Calculated properties

| formula | system | method | remark | result |
|---|---|---|---|---|
| [Zn(H<sub>2</sub>O)<sub>6</sub>]²⁺ + C<sub>3</sub>H<sub>6</sub>NO<sub>3</sub>⁻ = [Zn(C<sub>3</sub>H<sub>6</sub>NO<sub>3</sub>)(H<sub>2</sub>O)<sub>4</sub>]⁺ + 2 H<sub>2</sub>O (aqueous) | ligand, in any protonation state: L-serinate | ωB97M-V/SMD//B3LYP-D4 with no outer waters | this method missed its lab check; the method's mean absolute error on like measurements is 8.1 log units | log10 of the binding constant at 25 °C 12.0; standard Gibbs energy of reaction at 25 °C -68.6 kJ/mol |
| the aqueous equilibrium [Hg(H2O)6]²⁺ + NH3 ⇌ [Hg(NH3)(H2O)5]²⁺ + H2O | - | r²SCAN-D4/SMD//B3LYP-D4 with 12 explicit outer waters | the same calculation in ωB97M-V/SMD missed its lab check; the method's mean absolute error on like measurements is 1.9 log units | log10 of the binding constant at 25 °C 9.2 |